Simulation summary

r2SCAN meta-GGA gives bulk diffusion of Bi in fcc Ir (remark: this method missed its lab check) an energy of the substitutional Bi above the most stable state of Bi there of 0.00 eV and an energy of the pair of substitutional Bi and a vacancy on Ir sites above the most stable state of Bi there of 0.76 eV.